When Si: the Si(001) surface with 1 Hf, 1 N and 1 H added, and 1 Si removed, structure 00fe54 is calculated with r2SCAN meta-GGA, the energy from the start is -1.37 eV.